Calculated properties

[MS2] cubic caesium tin chloride: hole effective mass (harmonic mean over directions) = 0.088 m₀, GH = 10.38 GPa, aggregate Young's modulus Y (VRH) = 27.23 GPa, stiffness matrix element C11 = 54.13 GPa, stiffness matrix element C12 = 8.92 GPa
[LDA] In5AlP4As2 (P3m1): hole effective mass (harmonic mean over directions) = 0.112 m₀
[PBEsol] ordered Zr₀.₅Ti₀.₅O₂ (Cmmm), (001) biaxial strain, ε∥ = +1%, ε⊥ = 0: hole effective mass (harmonic mean over directions) = 2.136 m₀, elastic strain energy = 2.861 meV per atom, average in-plane stress (tensile positive) = 4.362 GPa
[r2SCAN] matlockite-type SrFBr (P4/nmm), -1% uniaxial strain along [110] (remark: doubtful): hole effective mass (harmonic mean over directions) = 1.245 m₀
[PBEsol] Ti₃Si₃N₈ (P6̄): hole effective mass (harmonic mean over directions) = 1.794 m₀
[vdW-DF-cx] PbMgBr₂I₂ (Pmm2) (remark: doubtful): hole effective mass (harmonic mean over directions) = 1.445 m₀
[RPBE] GeSSe (C2), C2 order: hole effective mass (harmonic mean over directions) = 0.586 m₀
[PBEsol] ordered Sc₀.₆₂₅Al₀.₃₇₅N (R3̄m): hole effective mass (harmonic mean over directions) = 0.441 m₀
[PBEsol] ordered Cd₀.₂Zn₀.₈Se (R3m), -0.5% biaxial strain parallel to (0001): hole effective mass (harmonic mean over directions) = 0.279 m₀, elastic strain energy = 0.534 meV per atom, average in-plane stress (tensile positive) = -0.582 GPa
[LDA] Ga₃P₂As (Cc), -1% biaxial strain parallel to (001): hole effective mass (harmonic mean over directions) = 0.161 m₀
[LDA] Sc3AlN4 (P-6m2): hole effective mass (harmonic mean over directions) = 0.373 m₀
[PBE] ordered WSe₁.₅S₀.₅, nanosheet, uniaxial strain εxx = +2%, x ∥ shortest lattice vector: hole effective mass (harmonic mean over directions) = 0.423 m₀, elastic strain energy = 4.325 meV per atom, 2D uniaxial stress σ (positive in tension) = 2.214 N/m
[GLLB-SC] ordered ZrS₁.₅Se₀.₅, nanosheet, biaxial in-plane strain ε = +0.8% (remark: doubtful): hole effective mass (harmonic mean over directions) = 1.350 m₀
[GLLB-SC] Ga₅AlP₆ (Cm), +1% biaxial strain parallel to (001): hole effective mass (harmonic mean over directions) = 0.262 m₀
[PBEsol] PbCd₂S₃ (Cc), ordered Cc structure: hole effective mass (harmonic mean over directions) = 1.007 m₀, configurational energy (Imm2 ordering taken as zero) = -5.453 meV per atom
[PBEsol] ScInGa₂O₆ (P3̄m1): hole effective mass (harmonic mean over directions) = 2.184 m₀
[PBEsol] ordered Al₀.₅Ga₀.₅As (P3m1): hole effective mass (harmonic mean over directions) = 0.158 m₀
[mBJ] chromatite (calcium chromate(VI)), (001) biaxial strain, ε∥ = +1.5%, ε⊥ = 0 (remark: doubtful): hole effective mass (harmonic mean over directions) = 7.274 m₀
[PBEsol] Ta₃VO₁₀ (Amm2), [001], [100] shear strain component = +1.5% (remark: doubtful): hole effective mass (harmonic mean over directions) = 4.333 m₀
[PBE] gallium mononitride (GaN), (0001) biaxial strain, ε∥ = +1.5%, ε⊥ = 0: hole effective mass (harmonic mean over directions) = 0.343 m₀, elastic strain energy = 6.964 meV per atom, average in-plane stress (tensile positive) = 6.097 GPa; vs experimental value: unstrained GaN (wurtzite, P63mc): hole mass = 0.8 m_e
[PBE+D3(BJ)] InGaO₃ (R3̄), +0.8% biaxial strain parallel to (0001): hole effective mass (harmonic mean over directions) = 2.246 m₀
[r2SCAN] Cd₆STe₅ (P4̄m2): hole effective mass (harmonic mean over directions) = 0.228 m₀
[PBEsol] Ga₂ScAlO₆ (P1), +0.5% biaxial strain parallel to (100) (remark: doubtful): hole effective mass (harmonic mean over directions) = 3.355 m₀
[BLYP] cubic lead(II) zirconate (Pm3̄m) (remark: doubtful): hole effective mass (harmonic mean over directions) = 1.652 m₀
[r2SCAN] VIrSi (F4̄3m) (remark: doubtful): hole effective mass (harmonic mean over directions) = 0.854 m₀
[PBE] Pb₃Ta₂O₈ (C2): hole effective mass (harmonic mean over directions) = 1.310 m₀
[PBE] YSc₃InN₅ (Cm), +3.6% [010] uniaxial strain, lateral dimensions fixed: hole effective mass (harmonic mean over directions) = 0.540 m₀
[PBE] Ba₂ZrSnO₆ (Fm3̄m) (remark: doubtful): hole effective mass (harmonic mean over directions) = 1.194 m₀
[vdW-DF-cx] MgGeO₂ (P4/nmm) (remark: doubtful): hole effective mass (harmonic mean over directions) = 1.588 m₀
[PBE] Rb2Pd3Te4 (Fddd), +3% uniaxial strain along [100], other dimensions held: hole effective mass (harmonic mean over directions) = 0.791 m₀, elastic strain energy = 2.765 meV per atom, σ (uniaxial, tension positive) = 0.900 GPa
[PBE] TaNbO₅ (Pmc2₁), uniaxially strained by -1.5% along [010] (remark: doubtful): hole effective mass (harmonic mean over directions) = 4.956 m₀
[PBEsol] InLaNb2O7 (I-4m2) (remark: doubtful: the gap is so narrow that the bands may be inverted): hole effective mass (harmonic mean over directions) = 1.842 m₀